C12A7 electride (C12A7:e-); r2SCAN; mean linear thermal expansivity at 1000 K 7.5 ×10⁻⁶ K⁻¹; mean linear thermal expansivity at 1300 K 7.6 ×10⁻⁶ K⁻¹
Cu2InAlTe4 (I-42m, tetragonal), holes; HSE06 with spin–orbit coupling; Seebeck coefficient at 600 K and a carrier concentration of 1e+18 cm⁻³ 544 μV/K; Seebeck coefficient at 600 K and a carrier concentration of 1e+19 cm⁻³ 348 μV/K; Seebeck coefficient at 600 K and a carrier concentration of 1e+20 cm⁻³ 169 μV/K; Seebeck coefficient at 600 K and a carrier concentration of 1e+21 cm⁻³ 59 μV/K